First-principles data

## H interstitial near the Si(001) interface with Al2O3, 0.8 Å into the Si from interface 1, the upper (001) face of Si against Al2O3, bonded to 1 O at charge +1, bonded to 1 Si at charge -1
DFT (r2SCAN) results
remark: one site in one model; one charge is only metastable; its rebonding leaves an atom further out short of a bond; its depth differs with its charge; the same calculation in HSE06 missed its lab check
trap energy ET − EV for the +1/-1 transition, referenced to the Si valence band: 0.97 eV

## quartz (SiO2) (space group #154), gallium–lithium complex (Ga_Si–Li_i), charge -1, spin 1/2, about C1 symmetry, nucleus: O with 1 Si at 1.58 Å, 1 Li at 1.80 Å and 1 Ga at 2.11 Å, 2.11 Å from the atom with the most spin
hybrid DFT (HSE06) results
remark: this charge is never the stable one
¹⁷O Fermi contact term: -149 MHz
anisotropic ¹⁷O hyperfine coupling constant b (A∥ = a + 2b): -20.5 MHz
¹⁷O quadrupole coupling constant: -2.66 MHz
asymmetry parameter of the electric-field-gradient (EFG) tensor: 0.62
Voronoi spin population of the atom: 0.140 electrons
s-orbital spin population in the atom's PAW sphere: 0.016 electrons

## Mo(CO)6 adsorbed on the Mo(321) surface precovered with 10.8 × 10^14 O atoms/cm², periodic surface cell of 1.67 square nanometres
RPBE//rev-vdW-DF2 results
remark: the same calculation in rev-vdW-DF2 missed its lab check on clean surfaces; an adsorbed state may be short-lived; it binds differently on the clean surface
ΔΔE_ads vs. clean surface (positive = weaker binding): 2.67 eV

## Fe on Si's site near the interface of pseudomorphic Si0.75Ge0.25 on Si(001), 2.1 Å into the Si0.75Ge0.25 from interface 1, at a site bonded to 4 Si, Fermi level at the VBM of Si0.75Ge0.25, against bcc Fe and Si
DFT (r2SCAN) results
remark: one site in one model; not checked against measurements
E_f (q = 0): 2.46 eV
E_f (q = -1): 2.69 eV
E_f (q = -2): 3.39 eV

## amorphous indium zinc oxide with an atomic In:Zn ratio of 1:2, Zn atom (bonded to 5 O; 3.90 Å from the defect) at an O vacancy holding one H (charge -1; as H on metal; the missing O was bonded to 4 Zn; nearest metals Zn at 1.7 Å, Zn at 1.7 Å, Zn at 1.9 Å, Zn at 2.3 Å and Zn at 3.2 Å)
HSE06 on r2SCAN geometries results
remark: such values missed their lab check; a learned potential made the glass; it may ionize in a larger cell; metals trap two of the electrons, and in HSE06 such forms are almost never as stable as charge +1
⁶⁷Zn C_Q: 13.9 MHz

## a-LaAlO3, one He atom, at one cell's bottleneck, in a ring of 3 Al, 1 La and 4 O atoms, centred 2.04 Å from the nearest atom of the undisturbed glass, closest contact He to O 2.20 Å
r2SCAN+rVV10 results
remark: a learned potential made the glass
jump length across the barrier: 2.7 Å
maximum net host-atom displacement Δr_max for the jump: 0.2 Å
single-hop migration barrier from the shallower site (coarser settings): 0.36 eV
saddle-point energy of that single hop relative to its lower-energy endpoint (lower-precision settings): 0.46 eV

## (111) surface of silicon with every outermost atom terminated by a single hydrogen atom, etch step (*Si)3SiI + I2(g) → (*Si)2SiI2 + *SiI (I2 breaking the Si-Si back bond), lateral cell size: 1.15 nm²
rev-vdW-DF2//r2SCAN+rVV10 results
remark: not checked against measurements
adsorption energy E_ads before reaction (negative = exothermic): -0.42 eV

## interfacial N dangling bond backed by two Si and one Al, with H added, in Si3N4 on the polar faces of Al0.25Ga0.75N, 1.1 Å into a-Si3N4 from interface 1, where Si3N4 meets the metal-polar (0001) face of Al0.25Ga0.75N
DFT (r2SCAN) results
remark: one site in one model; the carrier is trapped on other atoms nearby; a lower structure may be missing; not checked against measurements
binding energy of H relative to a free H atom (positive if bound), charge state 0 before and after binding: 4.14 eV
binding energy of H in the p-type limit (EF at the Al0.25Ga0.75N VBM, free-atom reference, positive if bound): 4.14 eV

## Rh(Me-amd)(CO)2(g) + NH2(g) → Rh(CH3NC(CH2)NCH3)(CO)2(g) + NH3(g), Me-amd: N,N'-dimethylacetamidinate
ωB97M-V//ωB97X-D3(BJ) results
remark: this method missed its lab check on transition metals' reaction enthalpies
ΔH_rxn at 298 K: -42.6 kJ/mol
ΔGr at 1 bar and 100 °C: -41.4 kJ/mol
ΔGr at 1 bar and 200 °C: -41.6 kJ/mol
ΔGr at 1 bar and 300 °C: -41.8 kJ/mol
ΔGr at 1 bar and 400 °C: -42.2 kJ/mol

## β-Si3N4(0001) with 6.0 NH2 and 6.0 NH per nm², band of the antisymmetric N-H stretch of weakly hydrogen-bonded NH2 bonded to Si (5 modes per cell) at the reacting site before the step Ru(dmbd)(CO)3 → Ru(dmbd)(CO)2* + CO (dmbd = 2,3-dimethylbutadiene), 1.5 nm² cell
r2SCAN+rVV10 results
average interatomic distance in the bonds that stretch: 1.011 Å
Cartesian force constant of the bonded pair projected onto the bond axis: 41.8 eV/Å²
hydrogen-bonding distance r(H···N): 2.24 Å

## c-CH(CH3)CH2N(CH3)2SiHO/Ni(111)
rev-vdW-DF2 results
Bader net charge Q_ads: 0.56 e
Δφ on adsorption at 0.85 nm² per adsorbate: -2.34 eV
top harmonic vibrational frequency of the adsorbed species: 3040 cm^-1

## 4H-SiC (space group P63mc), vanadium (V, which isn't a vacancy) on Si's site next to interstitial H, on the hexagonal site of Si, net spin 2 μB at charge 0 and 1 μB at charge -1, in a metastable form at charge 0
DD-r2SCAN results
remark: a lower electronic state was found; one vibration describes it poorly; such values missed their lab check
Huang–Rhys factor in charge state 0, starting from the geometry of charge state -1: 20
effective harmonic phonon energy of the q = 0 potential energy curve in the 0/-1 configuration coordinate diagram: 86 meV
Huang–Rhys factor in charge state -1, starting from the geometry of charge state 0: 16
effective harmonic phonon energy of the q = -1 potential energy curve in the 0/-1 configuration coordinate diagram: 92 meV

## reactant complex of the gas-phase addition Mo((CH3)3CN)2Cl2 + H2O → Mo((CH3)3CNH)((CH3)3CN)(OH)Cl2, in the singlet electronic state
PW6B95-D3(BJ)//ωB97X-D3(BJ) results
remark: not checked against measurements
H_rel (298 K, separated reactants as zero): -38.1 kJ/mol

## reaction Ru(Me-amd)2(CO)2* → Ru(Me-amd)2(CO)* + CO* on Ru(10-15) precovered with 5.9 NH per nm², 1.69 nm² cell, Me-amd: N,N'-dimethylacetamidinate
RPBE//rev-vdW-DF2 results
remark: the layer rearranges into a higher form than its reference, and a lower one may exist; the search may have missed a lower arrangement of the layer
difference in gas-referenced transition-state energy between the covered and clean surfaces (covered − clean): 3.05 eV

## Ge4Se3S (space group P-1), I on S's site, an ordered alloy
hybrid DFT (HSE06) results
dNN(I–Ge) at q = +1: 2.81 Å
Δr(I) from the lattice site, q = +1: 0.06 Å

## layered hexagonal AlN alloyed with Mg and Hf (8.33% and 8.33% of the cation sublattice, respectively), flat layers imposed, in-plane lattice fixed to that of wurtzite (0001) at 0% biaxial strain, one Al40Mg4Hf4N48 special quasirandom structure
HSE06 on r2SCAN+rVV10 geometries results
remark: not checked against measurements
anion-aligned VBM shift from the wurtzite film: 1.18 eV
lowest unoccupied level with respect to that of the wurtzite film, using the anions for alignment: 0.30 eV

## Hf(NMe2)4 adsorbed on bare anatase TiO2(001), non-dissociative adsorption, θ = 0.78 nm⁻²
HSE06-D3//r2SCAN+rVV10 results
remark: not checked against measurements; the real surface's reconstruction is left out; the surface is metastable, as it has a lower form; at best metastable, as a reacted form is lower in r2SCAN+rVV10; a bond of the surface opens
adsorption energy E_ads (negative = exothermic): -4.97 eV

## In-Ga-Zn oxide (amorphous, 3:2:1 metal atomic ratio), Ga atom (bonded to 5 O at 1.84 to 2.35 Å), defect-free quenched configuration #4
HSE06 on r2SCAN geometries results
remark: such values missed their lab check; a learned potential made the glass
⁷¹Ga quadrupole coupling constant (C_Q): 23.7 MHz

## non-crystalline InGaZnO4 carrying 6.9 OH per nm² of surface, C atom (in C6H18HfN3; bonded to 3 H and N; C-N 1.45 Å; one of 5 alike) of the adsorbed product of the step O-H* + Hf(NMe2)4 → O-Hf(NMe2)3* + HNMe2, 0.86 nm⁻² coverage
PBEsol ΔSCF on r2SCAN+rVV10 geometries results
remark: not checked against measurements; one small patch, and a learned potential made the glass; the surface is metastable, as it has a lower form; the product may have lower forms
core-level shift of C 1s, referenced to C bonded to 3 H and N in isolated Hf(NMe2)4, mean of 8 such atoms: -1.00 eV

## Cu (space group #225), (100) cleavage with Ge replacing Cu atoms at the fracture plane, 3.92 Ge atoms/nm² (1 per 4 primitive surface cells), charge-neutral supercell, cleaved between atomic layers 1.79 Å apart
RPBE on rescaled r2SCAN geometries results
remark: the same calculation in r2SCAN missed its lab check
change in relaxed cleavage energy per germanium atom (energy of segregation from the crystal to the cleaved surface, negative means embrittlement): -0.59 eV
relative change in relaxed cleavage energy compared with the pristine crystal: -14.0 %

## SiH2Cl adsorbed on Si-terminated tetragonal WSi2(112) precovered with 9.6 CO per nm², periodic surface cell of 1.24 square nanometres
rev-vdW-DF2 results
remark: the surface itself rearranges; the layer rearranges into a lower form than its reference; the layer has a lower arrangement that the search missed; the search may have missed a lower arrangement of the layer; may include a further rebuilding of the surface; the layer is metastable
d_min(Si_ads-Si_surf): 2.38 Å
adsorbate Si–H bond length: 1.49 Å
adsorbate Si–Cl bond length: 2.07 Å

## sapphire (Al2O3), gallium–copper complex (Ga_Al–Cu_i), charge +2, spin 1/2, about C1 symmetry, nucleus: Al with 6 O at 1.81 to 2.00 Å and 1 Cu at 2.24 Å, 2.24 Å from the atom with the most spin
hybrid DFT (HSE06) results
remark: the isotropic part lacks core polarization
isotropic ²⁷Al HFCC: -6.11 MHz
²⁷Al anisotropic hyperfine constant b (A∥ = a + 2b): 0.92 MHz

## amorphous gallium zinc oxide with an atomic Ga:Zn ratio of 1:1, O atom (bonded to 3 Ga; 3.22 Å from the defect) at interstitial H (charge -1; as a hydroxyl; nearest metals Zn at 2.4 Å, Ga at 2.5 Å, Ga at 2.6 Å, Zn at 2.7 Å and Ga at 3.0 Å)
DFT (r2SCAN) results
remark: such values missed their lab check; a learned potential made the glass; metals trap two of the electrons; includes a lasting rearrangement of the glass
¹⁷O quadrupolar coupling constant C_Q: 4.46 MHz
EFG tensor asymmetry: 0.10

## W at the coincidence interface of Ir(111) with cubic (3C) SiC(111) terminated by Si, solute coverage 1 atom per 0.77 nm², 4:3 coincidence cell, 30° rotation, SiC strained 1.9% and 1.9%
DFT (r2SCAN) results
remark: this method missed its lab check; an idealized interface, with no sites tried inside the SiC; the conductor would break within itself first
ΔW_sep per solute atom (Rice-Wang), solute on the Ir fracture surface, negative for embrittlement: -0.32 eV
areal change in interface separation energy caused by the solute, solute left on the Ir surface: -0.07 J m-2